We ran DFT (r2SCAN) on Au2Se4SnSr (I222, #23) and found that its transverse wave speed cT in a polycrystalline solid is 1.030 km s⁻¹ and its Debye temperature (elastic) is 112.9 K.

We ran DFT (PBEsol) on AsGa4InP4 (R3m, #160) and found that its transverse wave speed cT in a polycrystalline solid is 3.151 km s⁻¹ and its Debye temperature (elastic) is 373.9 K.

We ran DFT (r2SCAN) on AlAsGa3N2P (Pm, #6) and found that its transverse wave speed cT in a polycrystalline solid is 3.769 km s⁻¹ and its Debye temperature (elastic) is 498.2 K.

We ran PET-MAD-S 1.6 (machine-learned potential) on As2Ba2CaCd2MgP2 (Cm, #8) and found that its transverse wave speed cT in a polycrystalline solid is 2.440 km s⁻¹ and its Debye temperature (elastic) is 271.3 K.